{"compound": "ordered Hf0.5Zr0.5S1.25Te0.75", "space_group": "#6", "system": "two-dimensional structure, 3L", "method": "r²SCAN+D3(BJ)", "cleavage energy [J/m2]": 0.3}
{"compound": "Sc6RuCo", "space_group": "#139", "system": "neutral Co vacancy (V_Co), 32-site supercell", "method": "DFT (PBEsol)", "mean outward shift of the defect site's first shell of neighbours [Å]": -0.006, "largest shift of a host atom [Å]": 0.072}
{"compound": "ZrTiAg", "system": "(101) thin film, thickness ≈ 10 Å, Zn substituted for the outermost Ag", "method": "DFT (PBEsol)", "magnetic moment [μB/atom]": 0.1}
{"compound": "PbSnS2", "space_group": "#166", "system": "substitutional Sb on the Sn site (Sb_Sn), 1 out of 7", "method": "r2SCAN meta-GGA", "lattice constant a [Å]": 4.156, "lattice constant c [Å]": 20.54, "mean distance from the doped site to its 6 nearest neighbours [Å]": 2.807, "change in volume per atom [%]": -0.086}
{"compound": "MgTaRh2 (1 1 0) surface", "space_group": "#123", "system": "10.7 Å thick film", "method": "DFT (PBEsol)", "mean distance to the nearest neighbour [Å]": 2.637, "distance between the film's outermost nuclei [Å]": 9.111, "shortest distance between two atoms [Å]": 2.510}
{"compound": "Ag2Cu", "space_group": "#164", "system": "substitutional Li on the Ag site (Li_Ag) (site 1 of 3), 1 out of 24", "method": "r2SCAN meta-GGA", "substitution energy [eV]": -0.5}
{"compound": "Ti3SnC", "space_group": "P4/mbm", "system": "(100) surface, 5.9 Å film", "method": "r²SCAN+SOC", "surface energy [J/m2]": 2.2}
{"compound": "TiS3", "space_group": "Cmcm", "system": "sheet, 2 layers", "method": "DFT-LDA", "electron affinity [eV]": 5.2}
{"compound": "Ce2AuP2O (1 1 0) surface", "space_group": "#12", "system": "3.9 Å thick film", "method": "DFT (PBEsol)", "density of states within about 0.2 eV of the Fermi level [states/eV per atom]": 2.769, "spin polarisation near the Fermi level [%]": 88.70, "largest spin moment on one atom [μB]": 0.518}
{"compound": "Fe3Ni8", "space_group": "#12", "method": "EAM (force field)", "remark": "without LO-TO splitting", "highest zone-center phonon [cm-1]": 408}
{"compound": "LaBiO4 (0 0 1) surface", "space_group": "#15", "system": "10.3 Å thick film", "method": "BLYP", "calculated band gap [eV]": 1.0}
{"compound": "Sn6TeSe3S4", "space_group": "P1", "method": "PET-OMat-S (machine-learned potential)", "formation energy [eV/atom]": -0.4}
{"compound": "La2GaN3", "space_group": "C2/c", "system": "(001) surface, 11.9 Å film", "method": "HSE06 hybrid DFT", "ionization potential [eV]": 4.4}
{"compound": "CoPt2Cu2", "space_group": "#166", "method": "r2SCAN meta-GGA", "transverse speed of sound in a polycrystal [km/s]": 2.384, "elastic Debye temperature [K]": 336.3}
{"compound": "InGaZnO4", "space_group": "#160", "system": "substitutional Mg on the In site (Mg_In), 1 out of 4", "method": "r2SCAN meta-GGA", "lattice constant a [Å]": 3.282, "lattice constant c [Å]": 25.76, "mean distance from the doped site to its 6 nearest neighbours [Å]": 2.145, "change in volume per atom [%]": -1.734}
{"compound": "CdAlSbS", "space_group": "R3m", "system": "(11-20) surface, 8.5 Å film", "method": "HSE06 hybrid DFT", "calculated smallest direct gap [eV]": 2.096}
{"compound": "Co3PtAl4", "space_group": "#146", "method": "r²SCAN+rVV10", "formation energy [eV/atom]": -0.5}
{"compound": "ordered K0.5Na0.5TaO3", "space_group": "#225", "system": "substitutional Ba on the K site (Ba_K), 1 out of 4", "method": "SevenNet-l3i5 (machine-learned potential)", "substitution energy [eV]": -1.7}
{"compound": "Na3Ag3Mn3Te5S", "space_group": "#8", "system": "dopants close together", "method": "r²SCANh", "remark": "not the ground state", "calculated widest gap near the Fermi level [eV]": 1.371, "calculated gap between filled and empty levels [eV]": 1.371, "net spin moment of the cell [μB]": 30, "largest spin moment on one atom [μB]": 4.625}
{"compound": "Y2MnSe4", "space_group": "#141", "system": "substitutional In on the Mn site (In_Mn), 1 out of 4", "method": "mBEEF", "remark": "doubtful: it includes the strain energy of another functional's geometry", "substitution energy [eV]": 1.0}
{"compound": "CrB-type YSi", "system": "substitutional Hf on the Y site (Hf_Y), 1 out of 16", "method": "r2SCAN meta-GGA", "density of states within about 0.4 eV of the Fermi level [states/eV per atom]": 0.480}
{"compound": "Y5BSe4", "space_group": "#87", "system": "neutral Se antisite on the B site (Se_B), 40-site supercell", "method": "OFR2", "density of states within about 0.4 eV of the Fermi level [states/eV per atom]": 0.378}
{"compound": "Ga5AlN3As3", "space_group": "#157", "method": "BEEF-vdW", "volume [Å³/atom]": 17}
{"compound": "VSnSe4", "space_group": "#10", "method": "rev-vdW-DF2", "volume [Å³/atom]": 23}